Q: What does HSE06 (partly with r2SCAN force constants) + T-matrix and Boltzmann transport give for a substitutional O dopant in C (No. 227) (charge +2, no free-carrier scattering, 1e20 defects/cm³) (remark: the same calculation in r2SCAN missed its lab check on dopants that give free carriers; from a small supercell, whose images affect the defect strongly)?
A: The lattice thermal conductivity κ_L at 300 K for a boundary mean free path of 20 nm is 68.1 W/m·K, the lattice thermal conductivity κ_L at 300 K for a boundary mean free path of 100 nm is 201 W/m·K and the lattice thermal conductivity κ_L at 300 K for a boundary mean free path of 1000 nm is 431 W/m·K.

Q: What does B3LYP-D4/C-PCM give for the third transition state in the aqueous cleavage of the Al-O bond of Al(OH)2(H2O)-OAl(OH)2(H2O) (a cluster model of Al2O3) by H2O2 (keeping its O-O bond) (3 further explicit waters, etchant at 1 mol/L, a path on which the metal first binds the new group; at this point: Al-O breaks)?
A: The aluminum–oxygen separation along the bond to the leaving group is 2.669 angstrom and the imaginary frequency magnitude is 89 cm-1.

Q: What does ωB97X-D3(BJ) give for gaseous AsH2⁻ (singlet, anion of: arsenic dihydride)?
A: The Hirshfeld charge on As is -0.78 e and the charge on each hydrogen atom by Hirshfeld partitioning is -0.11 e.

Q: What does a collision-limit estimate on PBE0-D3(BJ) give for the gas-phase reaction Hf(OSiMe3)4 → Hf(OSiMe3)3 + OSiMe3 (remark: not checked against measurements)?
A: The log₁₀ of the upper-bound high-pressure-limit rate coefficient in s⁻¹ at 200 °C is -41.4, the log₁₀ of the upper-bound high-pressure-limit rate coefficient in s⁻¹ at 300 °C is -30.5 and the log₁₀ of the upper-bound high-pressure-limit rate coefficient in s⁻¹ at 400 °C is -22.8.

Task: estimate the r2SCAN+rVV10 with PBEsol's Born charges and ε∞ result for Be-doped rutile TiO₂ with 1 Be replacing Ti and 1 O vacancy per 12 formula units (lowest arrangement found, stress-free, space group P1, the ideal rutile cell's axes a ≤ b, single domain at 0 K and fixed strain) (remark: this method missed its lab check; the cell is polar, so this may be a frozen ferroelectric's response; undoped rutile TiO2 comes out much too soft).
Answer: differential permittivity along c averaged over fields from −1 to +1 MV/cm 150, dielectric polarization induced by a c-axis bias of 1 MV/cm of the stiffer polarity 12.69 μC/cm2, capacitive energy density on charging to 1 MV/cm along +c or −c, whichever is dielectrically stiffer 5.54 J/cm³, field-induced polarisation along c at 1 MV/cm, softer sense 13.73 μC/cm2 and stored energy density at 1 MV/cm along c (softer field polarity) 6.13 J/cm³

Task: estimate the HSE06 ΔSCF on r2SCAN geometries result for an O atom (neighbours Ga at 1.89 Å (which has 4 O), Zn at 2.00 Å (2 O), Zn at 2.13 Å (4 O), In at 2.21 Å (5 O); 2.5 Å from the defect) at an O vacancy (charge 0; the missing O was bonded to 2 In and 1 Zn; nearest metals Zn at 1.6 Å, In at 1.9 Å, In at 2.5 Å, Ga at 3.0 Å and Ga at 3.5 Å) in low-density a-InGaZnO₄ model with ρ = 4.75 g·cm⁻³ (remark: not checked against measurements; a learned potential made the glass).
Answer: O 1s core-level shift (CLS) from the mean O binding energy in the pristine film 0.21 eV

Task: estimate the CCSD(T)//ωB97X-D3(BJ) result for the gas-phase dissociative ionization e⁻ + SnCl2(NH2)2 → SnCl(NH2)2⁺ + Cl + 2 e⁻ (remark: not checked against measurements).
Answer: thermochemical threshold at 0 K 11.10 eV

Q: What does HSE06 (relaxed in HSE06) give for oxygen vacancy (V_O) in amorphous indium gallium oxide with In:Ga = 1:2 (180-atom sample no. 8) (remark: a learned potential made the glass; not checked against measurements; the RPA puts such levels lower in energy; corrected for the glass's own relaxation)?
A: The trap depth below E_C of the (+2/0) level, with the energetically preferred site taken for each charge is -0.12 eV.

Q: What does LAK on r2SCAN geometries give for GaAs (F-43m) with Bi on 6.25% of the As sites (1.4×10²¹ cm⁻³) (periodic array of neutral dopants, at the undoped r2SCAN lattice, no spin-orbit coupling) (remark: not checked against measurements)?
A: The undoped-host L-valley offset E_L − E_c is 0.276 eV and the doping-induced change in the conduction valley offset E_L − E_c is -0.010 eV.

Q: What does RPBE give for NbN (No. 225) (in tension along [111], other stresses relaxed) (remark: in r2SCAN the structure is unstable, or nearly so, even before it's strained)?
A: The Cauchy stress at 1% tensile strain is 1.74 GPa, the Cauchy stress at 2.5% tensile strain is 4.56 GPa, the Cauchy stress at 5% tensile strain is 9.63 GPa, the Cauchy stress at 7.5% tensile strain is 13.9 GPa, the Cauchy stress at 10% tensile strain is 17.4 GPa and the Cauchy stress at 12.5% tensile strain is 19.4 GPa.

Q: What does BEEF-vdW on rev-vdW-DF2 geometries give for an ordered monolayer of the phosphonic acid C4H11O3P (R-PO(OH)2 → RPO3H* + H*, R = butyl, H* on a surface anion) on bare (101)-oriented anatase TiO₂ substrate (3.45 molecules per nm², 2 per cell) (remark: this kind of calculation missed its lab check; such changes were mostly too negative)?
A: The work function change upon coating (vacuum level shift, no band bending) is -1.35 eV.

Task: estimate the r2SCAN+rVV10//rev-vdW-DF2 result for layer of N adatoms on the Al-terminated (110) surface of Al₃Ti (1.4 nm² cell) (remark: not checked against measurements; the surface itself rearranges; lies above a mixture of thinner and denser layers in rev-vdW-DF2).
Answer: mean formation energy per adsorbate at 6.4 per nm², against N₂(g) -1.45 eV and mean formation energy per adsorbate at 8.6 per nm², against N₂(g) -1.54 eV

Task: estimate the ωB97M-V//ωB97X-D3(BJ) result for the gas-phase dissociative ionization e⁻ + SnHCl3 → SnCl3 + H⁺ + 2 e⁻ (remark: not checked against measurements).
Answer: thermochemical threshold at 0 K 16.39 eV

Task: estimate the transition-state theory on optB88-vdW//r2SCAN+rVV10 (no better than guessing on published processes) result for the initial uptake of TaCl5 with no inhibitor on clean ruthenium (0001) versus OH-terminated amorphous SiO₂ (4.1 OH/nm²) (precursor at 10 Pa) (remark: r2SCAN+rVV10 missed its lab check on sticking probabilities; first steps on ideal surfaces, not a film's selectivity; one patch of a glass that a learned potential made; the slab has a lower form; this approach missed its lab check on selectivity; uptake on Ru(0001) may be too high).
Answer: orders of magnitude by which uptake on Ru(0001) is faster than on SiO₂ at 250 °C 0.0, orders of magnitude by which uptake on Ru(0001) is faster than on SiO₂ at 400 °C 0.1 and orders of magnitude by which uptake on Ru(0001) is faster than on SiO₂ at 550 °C 0.2

Task: estimate the ωB97M-V//ωB97X-D3(BJ) result for gaseous VCl2(OEt) (name: dichloro(ethoxo)vanadium) (remark: not checked against measurements).
Answer: electron affinity (adiabatic) 2.14 eV

Q: What does r2SCAN+rVV10 give for Mo lattice-matched in-plane to an Zn(0001) substrate (remark: this method missed its lab check on wetting)?
A: The formation energy per atom of monolayer 1 relative to the unstrained bulk metal (negative = wetting) is 1.46 eV, the layer 2 addition energy per atom, relative to the equilibrium bulk metal is 0.64 eV, the layer 3 addition energy per atom, relative to the equilibrium bulk metal is 0.67 eV, the Δγ for the first monolayer, bulk-metal reference is 4.00 J/m², the monolayer binding energy per adatom, relative to atoms in vacuum, for the first ML (> 0 if bound) is 4.53 eV and the energy per film atom to move the first monolayer from on top of the substrate to just below its top layer is -0.56 eV.